Calculated properties

Mg2Mo3O8 [P63mc] | r2SCAN+U | volumetric swelling on lithium uptake: 11.2 % | average Li intercalation voltage: 2.50 V | decomposition energy after filling with lithium (negative if stable): 35 meV per atom | moles of Li atoms taken up per mole of host formula units: 1 | average binding energy of interstitial Li: 2.50 eV
orthorhombic vanadia [No. 59] | r2SCAN+U | volumetric swelling on lithium uptake: 12.0 % | average Li intercalation voltage: 3.34 V | decomposition energy after filling with lithium (negative if stable): 43 meV per atom | moles of Li atoms taken up per mole of host formula units: 1 | average binding energy of interstitial Li: 3.34 eV
NiO6SrTe [No. 149] | r2SCAN+U | volumetric swelling on lithium uptake: 7.7 % | average Li intercalation voltage: 3.56 V | decomposition energy after filling with lithium (negative if stable): 25 meV per atom | moles of Li atoms taken up per mole of host formula units: 1 | average binding energy of interstitial Li: 3.56 eV
HfV3O9 [Cc] | r2SCAN+U | volumetric swelling on lithium uptake: 0.8 % | average Li intercalation voltage: 2.33 V | decomposition energy after filling with lithium (negative if stable): 110 meV per atom | moles of Li atoms taken up per mole of host formula units: 1 | average binding energy of interstitial Li: 2.33 eV